Within r²SCAN+rVV10, PtIrNi (No. 156) is found to have a DOS near E_F (about ±0.2 eV) of 1.275 states/eV per atom, a spin polarisation near the Fermi level of -31.58 % and a largest single-site spin moment (m_max) of 0.981 μ_B.
Hg2Cd5S4Se3 (No. 160) (on the lattice of Hg2Zn5S4Se3) was studied in HSE06 hybrid DFT, where its calculated minimum direct band gap equals 1.155 eV.
MoSnPtTe6 (Cm) was studied in r2SCAN meta-GGA, where its heat of formation equals -0.18 eV atom⁻¹.
Within DFT-LDA, TaCoIrNi (No. 47) is found to have a heat of formation of -0.46 eV atom⁻¹.